First-principles data

Si on Zr's site in a stack of amorphous ZrO2 between TiN(001) electrodes with 5.2 more O per nm² (2.5 Å from the electrode's outer plane at interface 1, at a site bonded to 1 N + 6 O, 8.6×10¹³ per cm²) was studied in LAK (remark: one site in one model), where its number of electrons the electrode gains from the defect, from Bader analysis equals -0.15 and its Bader effective charge of the Si atom (negative = electrons gained) equals 3.34 e.